Calculated properties

amorphous HfO2 with 6.7×10¹⁴ OH/cm², reaction O-H* + HfI4 → O-HfI3* + HI at a full inhibitor layer of trimethoxy(propyl)silane (bound by Si(nPr)(OMe)3 + H* → SiC5H13O2* + CH4O; 2.5 per nm²), 1.19 nm² cell, gas at 10 Pa by transition-state theory on optB88-vdW//r2SCAN+rVV10 (remark: not checked against measurements; one patch of a glass that a learned potential made; the separated products may be too high; with estimated vibrations) => Arrhenius-form activation energy for release of the gaseous product from the surface at 250 °C 0.44 eV, log10 of the rate coefficient for desorption of the gaseous product in s⁻¹ at 250 °C 11.2
amorphous SiO2 with 4.1 OH per nm², reaction O-H* + RuCp2 → O-Ru(C5H5)* + CpH (RuCp2 = bis(cyclopentadienyl)ruthenium), 1.45 nm² cell, gas at 10 Pa by transition-state theory on ωB97M-V//r2SCAN+rVV10 (remark: not checked against measurements; includes a surface proton's move; one patch of a glass that a learned potential made; the reference surface relaxed to a lower form; the slab has a lower form) => Arrhenius-form activation energy for release of the gaseous product from the surface at 250 °C 0.82 eV, log10 of the rate coefficient for desorption of the gaseous product in s⁻¹ at 250 °C 10.1
amorphous Al2O3 with 7.2×10¹⁴ OH/cm², reaction OH* + iPrOH → OiPr* + H2O (iPrOH = isopropanol), 1.11 nm² cell, gas at 10 Pa by transition-state theory on r2SCAN+rVV10 (remark: not checked against measurements; one patch of a glass that a learned potential made; the slab has a lower form) => Arrhenius-form activation energy for release of the gaseous product from the surface at 250 °C 0.50 eV, log10 of the prefactor of desorption of the gaseous product in s⁻¹ at 250 °C 16.1, log10 of the rate coefficient for desorption of the gaseous product in s⁻¹ at 250 °C 11.2
amorphous Si3N4 with 4.3×10¹⁴ cm⁻² NH2 and 4.3×10¹⁴ cm⁻² NH, reaction [C5H7O2]* + Ru(dmbd)(CO)3 → [C5H7O2]Ru(dmbd)(CO)2* + CO (Ru(dmbd)(CO)3 = tricarbonyl(2,3-dimethylbutadiene)ruthenium) at a full inhibitor layer of acetylacetone (enol) (bound by Hacac + NH2* → C5H7O2* + NH3; 3.4 per nm²), less one molecule per cell,, 1.16 nm² cell, gas at 10 Pa by transition-state theory on r2SCAN+rVV10 (remark: not checked against measurements; its edge-sharing tetrahedra may be unusually reactive; one patch of a glass that a learned potential made; the slab has a lower form; with estimated vibrations) => Arrhenius-form activation energy for release of the gaseous product from the surface at 250 °C 0.15 eV, log10 of the prefactor of desorption of the gaseous product in s⁻¹ at 250 °C 14.2, log10 of the rate coefficient for desorption of the gaseous product in s⁻¹ at 250 °C 12.7